Q: What does DFT-r2SCAN give for a defect pair of N at an interstitial site and a missing Si atom (N_i–v_Si) in zirconium disilicide (ZrSi2) in Cmcm, no. 63 (vacancy on the 4c Si site whose nearest neighbor is Si at 2.39 Å, in a hole beside the vacant site) (remark: not checked against measurements)?
A: The formation energy relative to that of off-center N on Si's site, at the 4c Si site whose nearest neighbor is Si at 2.39 Å is -0.17 eV, the ΔEf relative to the most stable N site (Zr-rich limit set by E_f = 0 for a native defect) is 0.00 eV, the ΔEf relative to the most stable N site (Si-rich limit set by E_f = 0 for a native defect) is 2.16 eV and the E_f − E_f,min for N sites at mid-range chemical potentials is 0.00 eV.